DFT results

r2SCAN gives the (001) surface of BaNiSi2 (Pmmn) (ending in Ba over 2 Si) a tensile surface stress averaged over directions of 0.6 N/m.

r2SCAN predicts that the (10-1) surface of Ba6O5F (C2/m) (ending in Ba over Ba5O5F) has a tensile surface stress averaged over directions of 1.5 N/m.

r2SCAN gives a cubic Rh₂Sr(100) slab (Fd-3m, cubic) (terminated by a half-occupied layer of Sr over 2 Rh) a tensile surface stress averaged over directions of 1.1 N/m.

r2SCAN gives a triclinic La₄O₁₂Zr₃(010) slab (P-1, triclinic) (terminated by O over ZrO) a tensile surface stress averaged over directions of -0.9 N/m.

r2SCAN gives the (410) surface of SrMgSi2 (Pnma) (ending in Si over Si and 2 Si) a tensile surface stress averaged over directions of 1.0 N/m.

r2SCAN gives a ThSi2-type Si₂Y(105) slab (I4₁/amd, tetragonal) (terminated by Si over Y, Si and Si) a tensile surface stress averaged over directions of 1.4 N/m.

r2SCAN gives the (001) surface of ThCr2Ge2 (I4/mmm) (ending in half a plane of Th over Ge) a tensile surface stress averaged over directions of 0.9 N/m.

r2SCAN predicts that an orthorhombic CrO₄Rb₂(001) slab (Pnma, orthorhombic) (terminated by Rb over 2 O) has a tensile surface stress averaged over directions of 0.1 N/m.

r2SCAN predicts that an orthorhombic GaO(010) slab (Imm2, orthorhombic) (terminated by a half-occupied layer of O over Ga) has a tensile surface stress averaged over directions of 1.0 N/m.

r2SCAN gives a tetragonal Cu₃Ti₂(001) slab (I4/mmm, tetragonal) (terminated by Cu over Ti) a tensile surface stress averaged over directions of 2.9 N/m.

r²SCAN+rVV10 gives a triclinic In₂(C₂O₄)(SeO₃)₂·4H₂O(001) slab (P-1, triclinic) (terminated by O over O and H) a tensile surface stress averaged over directions of 0.5 N/m.

r2SCAN predicts that a NiAs-type CrTe(10-12) slab (P6₃/mmc, hexagonal) (terminated by Te over 2 Cr) has a tensile surface stress averaged over directions of 1.5 N/m.